Simulation summary

H_i point defect near the interface of a-Al2O3 on a-InGa3Zn2O8 (0.6 Å into the amorphous InGa3Zn2O8 from interface 1, bonded to 1 O at charge +1, bonded to 1 Zn at charge -1) was studied in DFT-HSE06 (remark: one site in one model; a metastable level; this method missed its lab check), where its vertical charge transition level above the VBM of amorphous InGa3Zn2O8 (charge 0 → -1) equals 3.07 eV, its lattice relaxation energy following the vertical 0 → -1 transition equals 1.45 eV, its vertical charge transition level above the VBM of amorphous InGa3Zn2O8 (charge -1 → 0) equals 0.51 eV, its lattice relaxation energy following the vertical -1 → 0 transition equals 1.11 eV and its configuration coordinate displacement ΔQ for the 0/-1 transition equals 4.1 amu^½ Å.